DFT results

Within hybrid DFT (HSE06), ScAgFr2Br2Cl4 (space group I4/mmm, no. 139) is found to have a calculated band gap of 4.41 eV.
Al5AsSb4 (space group R3m) (+2% uniaxial strain along [1-100]) was studied in hybrid DFT (HSE06), where its calculated minimum vertical band gap equals 0.976 eV, its strain energy per atom equals 3.106 meV atom⁻¹ and its uniaxial stress σ (positive in tension) equals 1.781 GPa.